[transition-state theory on optB88-vdW//r2SCAN+rVV10] clean TiN(100), reaction [CHO2]* + MoO2Cl2 → Cl* + [CHO2]MoO2Cl* at a full inhibitor layer of HCOOH (bound by HCOOH → CHO2* + ½ H2; 5.6 per nm²), 1.78 nm² cell, gas at 10 Pa (remark: not checked against measurements; from a constrained structure, not a true saddle; in the adsorbed product the ligand only bridges to the surface; the constraint may raise the top; with estimated vibrations): log10 of the reverse rate constant in s⁻¹ at 400 °C = 8.5
[transition-state theory on rev-vdW-DF2//r2SCAN+rVV10] bare Ru(0001) slab, reaction RuO4 → RuO3* + O* at a full inhibitor layer of butanal (bound by butanal → C4H7O* + ½ H2; 3.8 per nm²), 1.57 nm² cell, gas at 10 Pa (remark: not checked against measurements; from a constrained structure, not a true saddle; the inhibitors move aside, over an unknown barrier; the rate leaves out the wait in a deeper state, so may be far too fast; the top may be a constrained point on the way into the layer; with estimated vibrations): log10 of the reverse rate constant in s⁻¹ at 250 °C = -14.5, log10 of the fraction of impinging molecules that react at 250 °C = -2.4